DFT results

Crystal  Case  Functional  Remark  Transition level above valence band of β-Ga2O3 (+2/+1) [eV]
an O vacancy near the interface of amorphous Al2O3 on β-Ga2O3(-201)  1.1 Å into the amorphous Al2O3 from interface 1, at a site bonded to 3 Al  r2SCAN meta-GGA  one site in one model; a metastable level in HSE06; not converged with the cell's size; a lower structure may be missing; the same calculation in HSE06 missed its lab check  2.87